Simulation summary

When ReTa2S4Se2 in #156 is calculated with HSE06+D3(BJ), the density of states within about 0.2 eV of the Fermi level is 0.406 states/eV per atom, the spin polarisation near the Fermi level is -9.33 % and the largest spin moment on one atom is 0.601 μB.
We ran hybrid DFT (HSE06) on Sn2Pb5S7 in #71 (keeping the Pb5Sn2Se7 lattice) and found that its theoretical smallest direct gap is 0.788 eV.
When Au7Ni2 in P-31m is calculated with hybrid DFT (HSE06), the formation energy is 0.13 eV per atom.
We ran PET-OMat-S (machine-learned potential) on ZnCuIrCo in #216 and found that its formation energy is 0.04 eV per atom.